First-principles data

With LDA + Kubo-Greenwood on PBEsol geometries, we obtain for randomly distributed substitutional Zr on W sites in tungsten (space group #229) (3.0 defects per 100 lattice sites, static lattice, directionally averaged) (remark: the extrapolation to zero broadening is over 20% unsure; spin-orbit coupling, which is left out, would probably raise it) a residual (zero-temperature) resistivity of 3.6 uOhm cm and a ρ_res/c (c = defect concentration) of 1.2 μΩ cm per % of sites.